Computed values

DFT-r2SCAN run on Na2Li2CaBi2(11-20) slab (R-3m), thickness t = 9.9 Å finished: ionization potential (IP) = 3.76 eV
DFT (LDA) run on CaAuAs(11-20) slab (P63mc), thickness t = 11.0 Å finished: ionization potential (IP) = 4.28 eV
r2SCAN+D4 run on ordered CdS0.8Se0.2(11-20) slab (R-3m), thickness t = 7.7 Å finished: ionization potential (IP) = 5.33 eV
DFT-r2SCAN run on Al2B2P3Sb(11-20) slab (R3m), thickness t = 3.7 Å finished: ionization potential (IP) = 5.12 eV